1. ReNbBiO6 in No. 4: hybrid DFT (HSE06) ΔHf -1.8 eV atom⁻¹
2. IrMg3O5 in No. 12: DFT (r2SCAN) magnetic moment per atom 0.0 μB/atom